Computed values

Q: What does GFN1-xTB (tight binding) give for the zirconium tungsten molybdenum sulfide Zr2WMoS8 (Pm)?
A: The density of states within about 0.4 eV of the Fermi level is 0.514 states/eV per atom.

Task: estimate the DFT (PBEsol) result for neutral Sc on the Pt site (Sc_Pt) (site 1 of 3) in La2ScPt4Al3 intermetallic (P-4m2) (30-atom cell).
Answer: density of states within about 0.4 eV of the Fermi level 0.757 states/eV per atom

Task: estimate the DFT (PBEsol) result for the barium rhodium palladium antimonide Ba2Rh3PdSb4 (P-4m2).
Answer: density of states within about 0.4 eV of the Fermi level 0.637 states/eV per atom

Q: What does DFT (PBEsol) give for a neutral Al monovacancy (V_Al) in strontium aluminum silicide SrAlSi2 (P-3m1) (32-atom cell)?
A: The density of states within about 0.4 eV of the Fermi level is 0.340 states/eV per atom.

Q: What does PBEsol+SOC give for Heusler Fe2MnSi?
A: The density of states within about 0.4 eV of the Fermi level is 0.822 states/eV per atom, the largest spin moment on one atom is 2.427 μB and the largest orbital moment on one atom, in size is 0.014 μB.

Q: What does optB88-vdW give for Au3InBi2 intermetallic (Cmcm)?
A: The density of states within about 0.4 eV of the Fermi level is 0.367 states/eV per atom.

Task: estimate the DFT (PBEsol) result for SrYNi2Ge4 (C2).
Answer: density of states within about 0.4 eV of the Fermi level 0.422 states/eV per atom

Task: estimate the AM05 result for a neutral H vacancy (site 2 of 2) in Sr2NiH5 (I4mm) (32-atom cell).
Answer: density of states within about 0.4 eV of the Fermi level 0.212 states/eV per atom, spin polarisation near the Fermi level 1.54 %, net spin moment of the cell 1.052 μB and largest spin moment on one atom 0.388 μB

Q: What does HISS give for Mo at the W position (Mo_W) in WFeCo2 intermetallic (P4/mmm) (1 in 8)?
A: The density of states within about 0.4 eV of the Fermi level is 0.205 states/eV per atom.

Q: What does DFT (PBEsol) give for a neutral Zn monovacancy (V_Zn) (4-fold site) in Sr2Zn3Ga5 intermetallic (P-4m2) (30-atom cell)?
A: The density of states within about 0.4 eV of the Fermi level is 0.348 states/eV per atom.

Q: What does DFT (PBEsol) give for Lu at the Y position (Lu_Y) in ThSi2-type Si2Y (1 in 10)?
A: The density of states within about 0.4 eV of the Fermi level is 0.410 states/eV per atom.

Task: estimate the r2SCAN meta-GGA result for neutral In on the Tl site (In_Tl) in thallium indium antimonide TlInSb4 (P6/mmm) (36-atom cell) (remark: doubtful).
Answer: density of states within about 0.4 eV of the Fermi level 0.435 states/eV per atom